Computed values

Al2SiO5 with an amorphous structure, reaction Si-O + H2O → Si-OH + H-O of one molecule with one Si-O bond, for cleavage of one typical Si–O bond of length 1.66 Å, Si center bound to 4 O, departing O bound to 1 Si and 2 Al, angles at O of 106° and 116° to the bond
functional: rev-vdW-DF2 on r²SCAN+rVV10 geometries
remark: not checked against measurements; a learned potential made the glass; other bonds change too; the search is unsure in glasses with a metal
pre-reactive complex energy relative to the separated reactants (free molecule and empty glass): -0.78 eV